Formula  Space group  Method  Result
hexagonal Ga3RhSc2  P63/mmc, #194  r2SCAN  imaginary part of the interband dielectric function at 0.5 eV 49; imaginary part of the interband dielectric function at 0.75 eV 43; imaginary part of the interband dielectric function at 1 eV 34; imaginary part of the interband dielectric function at 1.25 eV 30; imaginary part of the interband dielectric function at 1.5 eV 32; imaginary part of the interband dielectric function at 2 eV 23
orthorhombic CaS4Sn3  Cmmm, #65  r2SCAN  imaginary part of the interband dielectric function at 3 eV 16; imaginary part of the interband dielectric function at 5 eV 13
cubic CaMgPt4  F-43m, #216  r2SCAN  imaginary part of the interband dielectric function at 3 eV 11; imaginary part of the interband dielectric function at 5 eV 6.0
orthorhombic GaTa5  Cmmm, #65  r2SCAN  imaginary part of the interband dielectric function at 3 eV 16; imaginary part of the interband dielectric function at 5 eV 15
tetragonal InLa2Pd3Zn4  P-4m2, #115  r2SCAN  imaginary part of the interband dielectric function at 0.5 eV 93; imaginary part of the interband dielectric function at 0.75 eV 56; imaginary part of the interband dielectric function at 1 eV 37; imaginary part of the interband dielectric function at 1.25 eV 28; imaginary part of the interband dielectric function at 1.5 eV 19; imaginary part of the interband dielectric function at 2 eV 12
orthorhombic Ni2PTa  Pnma, #62  r2SCAN  imaginary part of the interband dielectric function at 3 eV 17; imaginary part of the interband dielectric function at 5 eV 10
hexagonal CaInMg  P-62m, #189  r2SCAN  imaginary part of the interband dielectric function at 3 eV 10; imaginary part of the interband dielectric function at 5 eV 3.2
monoclinic AgAu2Ba2  C2/m, #12  r2SCAN  imaginary part of the interband dielectric function at 3 eV 4.6; imaginary part of the interband dielectric function at 5 eV 5.2
trigonal CCr2  P-3m1, #164  r2SCAN  imaginary part of the interband dielectric function at 3 eV 18; imaginary part of the interband dielectric function at 5 eV 9.5
tetragonal AcInMgZn2  I-4m2, #119  r2SCAN  imaginary part of the interband dielectric function at 0.5 eV 46; imaginary part of the interband dielectric function at 0.75 eV 49; imaginary part of the interband dielectric function at 1 eV 25; imaginary part of the interband dielectric function at 1.25 eV 18; imaginary part of the interband dielectric function at 1.5 eV 22; imaginary part of the interband dielectric function at 2 eV 22
cubic CeSn3  Pm-3m, #221  r2SCAN  imaginary part of the interband dielectric function at 0.5 eV 72; imaginary part of the interband dielectric function at 0.75 eV 45; imaginary part of the interband dielectric function at 1 eV 43; imaginary part of the interband dielectric function at 1.25 eV 40; imaginary part of the interband dielectric function at 1.5 eV 36; imaginary part of the interband dielectric function at 2 eV 25
orthorhombic GaSiTa3  Cmmm, #65  r2SCAN  imaginary part of the interband dielectric function at 0.5 eV 66; imaginary part of the interband dielectric function at 0.75 eV 43; imaginary part of the interband dielectric function at 1 eV 39; imaginary part of the interband dielectric function at 1.25 eV 30; imaginary part of the interband dielectric function at 1.5 eV 26; imaginary part of the interband dielectric function at 2 eV 20